Computed values

Stillinger-Weber (force field) run on CdZn5S4Te2 (space group R3) finished: elastic constant C44 = 31.07 GPa, Poisson's ratio (Hill average) = 0.313, longitudinal speed of sound in a polycrystal = 5.237 km/s, transverse speed of sound in a polycrystal = 2.730 km/s, elastic Debye temperature = 316.7 K